DFT results

At the r2SCAN+rVV10 level, F-covered Rh(100) at a coverage of 10.5 F atoms/nm², starting from the clean surface (lateral cell area of 1.15 nm²) (remark: from a provisional projection; its electronic state is in doubt) shows a bond-averaged F-Rh ICOHP for added F atoms with Rh coordination number 2 of -2.25 eV and a mean ICOBI per F–Rh bond, added F with 2 Rh neighbors of 0.26.